According to DFT-PBE, RbLiTa2O6 (R32, rhombohedral) has a hole mass (harmonic mean over directions) of 1.925 m_e. According to vdW-DF-C09, La2ScInO6 (P21/c, monoclinic) (under biaxial strain of +2.4% in the (001) plane, other dimensions fixed) has a mean electron effective mass of 0.57 m_e. According to DFT-PBE, MgCdZn2O4 (Cm, monoclinic) (biaxial ε∥ = +1%, (001) plane) has a mean electron effective mass of 0.16 m_e. According to PBE+U, LiCrMo2O8 (P-1) has a volume of 13.8 Å³/atom. At the MACE-MPA-0 (machine-learned potential) level, Zn2PbGeO6 (R3, rhombohedral) shows a lowest optical phonon at the zone centre (negative if imaginary) of 100.5 cm⁻¹. At the DFT-PBE level, LaPd2P2 (I4/mmm) shows a density of states within about 0.2 eV of the Fermi level of 0.312 states/eV per atom. According to DFT-PBE, B2 RhAl (Pm-3m, cubic) (remark: without LO-TO splitting) has a highest zone-center phonon frequency of 276 cm-1. At the DFT-PBE level, ScBN2 (P3m1, trigonal) (cell parameters taken from AlBN2) (remark: without LO-TO splitting) shows a highest zone-center phonon frequency of 1243 cm-1. At the DFT-PBE level, TaNbCo3Ga (P-6m2, hexagonal) shows a lattice constant a of 4.906 Å, a lattice constant c of 7.671 Å, a density of 10.81 g/cm³, a mean distance to the nearest neighbour of 2.500 Å, a shortest distance from Ga to its first shell of neighbours of 2.413 Å and a longest distance from Ga to its first shell of neighbours of 2.417 Å. According to DFT-PBEsol, PbSnSSe (P4/mmm, tetragonal) has a formation energy of -0.48 eV/atom. At the DFT-r2SCAN level, Ba4Ti2MnO10 (I4/mmm, tetragonal) shows a net magnetic moment of 0.18 μB/atom. At the DFT-PBE level, Nb2O5 (Pbam, orthorhombic) shows a calculated band gap of 2.48 eV. As measured, Nb2O5 (U3O8 type) has a band gap of 3.3 eV.